Simulation summary

[DFT-PBEsol] YRhNiB2C (I-4m2), (100) surface, 5.4 Å film: work function φ = 4.2 eV
[DFT-r2SCAN] AgCuGe₂La (I4̄m2, no. 119), (100) facet, 6.4 Å thin film: work function φ = 3.9 eV
[DFT-HSE06] Ca₂MgRh₃, (101̄0) surface slab, with a thickness of about 10 Å, orientation given in the ordered crystal's own axes: work function φ = 2.9 eV
[DFT-PBEsol] As₂HfNi, (100) surface slab, with a thickness of about 10 Å, orientation given in the ordered crystal's own axes: work function φ = 4.5 eV
[mBEEF] Se₈TaZr₃, P_{Se} defect (site 4 of 4) in a sheet, dopant: P, 6.25%: work function φ = 5.3 eV
[r2SCAN-L] RuNi4 (Immm), (001) surface, 12.4 Å film: work function φ = 4.2 eV
[DFT-HSE06] AuZr₈ (I4/mmm, no. 139), (100) facet, 9.6 Å thin film: work function φ = 3.4 eV
[optPBE-vdW] In₆YZr₅ (Immm, no. 71), (001) facet, 20.0 Å thin film: work function φ = 4.0 eV
[r2SCAN+rVV10] NbNi₄ (Imma, no. 74), (001) facet, 12.2 Å thin film: work function φ = 4.9 eV
[DFT-PBEsol] CaLa₂Ni₂ (Cmmm, no. 65), (100) facet, 6.2 Å thin film: work function φ = 2.9 eV
[DFT-HSE06] Ni₂Sn₃, (0001) surface slab, approximately 12 Å thick, with In on the outermost Sn sites: work function φ = 3.8 eV
[MS-PBEl] Mo₂Nb₂S₁₀W, Re_{Mo} defect (site 2 of 2) in a sheet, 1 out of 4: work function φ = 5.8 eV
[DFT-r2SCAN] Cu₃P₂Y (C2/m, no. 12), (001) facet, 6.3 Å thin film: work function φ = 2.4 eV
[HSEsol] Nb₅Ti (Cmmm, no. 65), (100) facet, 9.2 Å thin film: work function φ = 4.8 eV
[HISS] CoPt₂Rh₆, (100) surface slab, with a thickness of about 11 Å, orientation given in the ordered crystal's own axes (remark: doubtful): work function φ = 4.5 eV
[DFT-HSE06] Ga₃PtSr (Cmcm, no. 63), (100) facet, 6.3 Å thin film: work function φ = 4.0 eV